Compound	Case	Functional	d(In–Br) for the bond formed by the reaction [Å]	MBO(In–Br) for the bond formed during the reaction
an intermediate of the gas-phase ligand exchange ScBr3 + In(CH3)3 → Sc(CH3)Br2 + In(CH3)2Br	singlet, with both the old and the new bonds	ωB97X-D3(BJ)	2.74	0.32